DFT results

Within r²SCAN, amorphous Fe–Ta–Si–B (70 at.% Fe, 6 at.% Ta, 8 at.% Si and 16 at.% B) (remark: a learned potential made the glass) is found to have a mass density of 8.003 g/cc, an average coordination number of 12.2, an average bond length of 2.519 Å and an energy of formation of -0.0221 eV/atom.